First-principles data

bare (0001) face of ruthenium, reaction [C4H9N]H* + Ru(EtCp)2 → [C4H9N]Ru(EtCp)* + EtCpH (Ru(EtCp)2 = bis(ethylcyclopentadienyl)ruthenium) at a full inhibitor layer of butylamine (bound by BuNH2 → C4H10N* + ½ H2; 2.5 per nm²), A = 1.57 nm² per cell; r2SCAN+rVV10 (remark: not checked against measurements; the separated products may be too high); ΔEr for non-interacting reactants going to non-interacting products: 2.42 eV